Simulation summary

RPBE on rescaled PBEsol geometries gives step B, running along a close-packed row and exposing a triangular microfacet, on the nitrogen-terminated (111) surface of titanium mononitride (TiN) (Fm-3m, no. 225) (unreconstructed, one layer high, from the vicinal (221) surface with terraces 8.6 Å wide, lowest-energy edge termination in PBEsol at midway chemical potentials, whose least coordinated atom is N with 3 neighbours, with 0.67 fewer N atoms per period than the crystal and its terraces would have) (remark: such dipoles came out smaller than the few measured ones) a step dipole moment per period (positive if it lowers the work function) of 1.559 D.
ωB97X-D3(BJ) predicts that the gas-phase ligand exchange Nb((CH3)3CN)(N(CH3)2)3 + BH3 → NbH((CH3)3CN)(N(CH3)2)2 + BH2N(CH3)2 has a Nb-H distance (new bond in the first product) of 1.81 Å, a Nb-H Mayer bond order (new bond in the first product) of 0.94, a Hirshfeld charge on the Nb in the first product of 0.69 e, a B-N distance (new bond in the second product) of 1.39 Å, a B-N Mayer bond order (new bond in the second product) of 1.45 and a Hirshfeld charge on the B in the second product of 0.10 e.
HSE06 predicts that amorphous InGaZnO4 of low density (5.53 g/cm³) (remark: a learned potential made the glass; this method's gaps are too narrow, to judge by measurements; larger cells give narrower gaps) has a computed gap with tail states of 2.52 eV.
r²SCAN+rVV10 predicts that one NH3 molecule in amorphous organosilicate dielectric (SiCOH) averaging 0.67 methyl groups per silicon atom (simulated as Si27C18O45H54) (at one cell's lowest site, centred 3.16 Å from the nearest atom of the undisturbed glass, closest contact H to O 2.34 Å) (remark: not checked against measurements; the glass is a bond-switching model) has a solution energy (from the free gas, negative if bound) of -0.45 eV and a zero-point correction to the solution energy of 0.05 eV.
ωB97M-V//ωB97X-D3(BJ) gives gaseous RhBr2 (name: rhodium dibromide) (remark: not checked against measurements) a vertical ionization energy of 9.92 eV, a vertical electron affinity of 3.42 eV, an adiabatic electron affinity of 3.55 eV and an anion vertical detachment energy of 3.64 eV.
r²SCAN ΔSCF predicts that an O atom (of a hydroxyl; neighbours Zn at 2.02 Å (which has 4 O), Zn at 2.08 Å (4 O), Zn at 2.15 Å (4 O); H at 0.973 Å; 0.97 Å from the defect) at interstitial H (charge -1; as a hydroxyl; nearest metals Zn at 2.4 Å, Zn at 2.4 Å, Zn at 2.4 Å, Ga at 2.9 Å and Zn at 2.9 Å) in non-crystalline Ga-Zn oxide of metal composition Ga:Zn = 1:5 (remark: a learned potential made the glass; metals trap two of the electrons, and in HSE06 such forms are almost never as stable as charge +1; without the cell's charged background, about 0.2 eV higher per unit of positive charge) has a core-level O 1s binding-energy shift (relative to its element's mean in the defect-free film) of 1.95 eV.
GGA-PBEsol predicts that ZrMoSi (Pnma, no. 62) (r2SCAN structure, axes b < a < c) has a mean Fermi velocity of 3.63 ×10⁵ m/s.
HSE06 predicts that Al/Ta co-substituted ZrO2 (monoclinic, P21/c) with cation fractions of 3.12% and 3.12%, respectively (stress-free, one quasi-random Zr30AlTaO64 cell) (remark: not checked against measurements) has a shortest edge of the pseudocubic cell of 5.133 Å, a middle edge of the pseudocubic cell of 5.168 Å and a longest edge of the pseudocubic cell of 5.322 Å.